Task: estimate the v2-sregTM result for a (001) film of W8Ta2Ti (thickness ≈ 14 Å, indices referred to the ordered cell).
Answer: work function Φ 4.1 eV

Task: estimate the HISS result for a (100) slab of SnPtRuSc [I-4m2] (8.6 Å thick film).
Answer: work function Φ 4.0 eV

Q: What does HSE06 give for gallium incorporated on the tin sublattice (GaSn) in a sheet of SnInTe (substitution level 1/8) (remark: doubtful)?
A: The work function Φ is 5.2 eV.

Q: What does PBEsol give for a (001) film of VNb2C2 (thickness ≈ 11 Å, indices referred to the ordered cell)?
A: The work function Φ is 3.3 eV.

Q: What does vdW-DF-C09 give for the (11-20) surface of CoPdNi5 [R3m] (6.3 Å film)?
A: The work function Φ is 4.5 eV.

Task: estimate the PBEsol+SOC result for the (111) surface of Rb2MnI6 [Fm-3m] (12.8 Å film) (remark: doubtful).
Answer: work function Φ 5.3 eV

Q: What does r2SCAN give for a (10-10) slab of AlCu3La2 [P6_3/mmc] (9.6 Å thick film)?
A: The work function Φ is 2.3 eV.

Q: What does r2SCAN give for a (111) slab of L12 Cu3Ag (6.4 Å thick film)?
A: The work function Φ is 4.8 eV.

Task: estimate the r2SCAN result for the (100) surface of Sc2NiIn2Sn4 [Cmmm] (8.5 Å film).
Answer: work function Φ 4.3 eV

Task: estimate the r2SCAN+rVV10 result for a (100) slab of AlZn2Cu [Pmmn] (8.6 Å thick film).
Answer: work function Φ 4.5 eV

Q: What does r2SCAN+D3(BJ)-ATM give for indium incorporated on the germanium sublattice (InGe) in a sheet of GeGaSbSe (substitution level 1/9) (remark: doubtful)?
A: The work function Φ is 5.0 eV.

Task: estimate the HSE06 result for a (110) slab of SnPd5 [Cmme] (6.8 Å thick film).
Answer: work function Φ 5.0 eV

Task: estimate the HSE06 result for a (010) film of TaZrC2 (about 9 Å thick, with tungsten in place of the outermost tantalum) (remark: doubtful: this k-mesh is coarse for a metal).
Answer: work function Φ 3.3 eV

Q: What does r2SCAN+rVV10 give for a (100) slab of PdCo3 [I4/mmm] (3.6 Å thick film)?
A: The work function Φ is 4.6 eV.

Q: What does PBEsol give for a (100) slab of RhRuSrSi2 [I-4m2] (8.3 Å thick film)?
A: The work function Φ is 4.0 eV.

Task: estimate the HSE06 result for a (11-20) slab of NiPdFeMn [P3m1] (5.1 Å thick film) (remark: doubtful).
Answer: work function Φ 4.2 eV